[DFT (LDA)] Fe3Si (Pm-3n): calculated band gap = 0.00 eV; vs lab value: Fe3Si (Fm-3m): band gap = 0 eV (metallic, no gap)
[hybrid DFT (HSE06)] Ti6GeSb (Amm2), 1 + 1 superlattice: density of states within about 0.4 eV of the Fermi level = 0.619 states/eV per atom
[hybrid DFT (HSE06)] Mn2CoRhZn4 (P4/mmm), 1 + 1 superlattice: net moment = 1.25 μB/atom
[rev-vdW-DF2] Pt2S2SeTe (P3m1), superlattice with 1/1 periodicity: volume = 20.0 Å³/atom